DFT results

* α-quartz SiO2(10-10) with 7.6 vicinal silanols per nm², etch step (*O)3Si(OH) + HCl(g) → (*O)2SiCl(OH) + *OH (HCl breaking the Si-O back bond), 1.31 nm² cell: r²SCAN+rVV10 (remark: not checked against measurements) energy of adsorption before reaction (negative = favourable) -0.41 eV, E_rxn (product minus isolated reactants) 0.98 eV, ΔE_r for the best of the sites examined (separated reactants to product) 0.32 eV
* H-covered Ge(111), reaction GeH3SiH3(g) + H* → SiH3* + GeH4(g) (exchange with a surface group; the two bonds swap partners) at a surface Ge atom, 1.25 nm² cell: RPBE//r²SCAN+rVV10 (remark: not checked against measurements) ΔE_ads before reaction (negative if bound) 0.17 eV, ΔE_rxn from the separated reactants to the separated products -0.06 eV, reaction energy to the adsorbed product state, referenced to the separated reactants, before desorption 0.05 eV, energy required to desorb the gaseous product -0.11 eV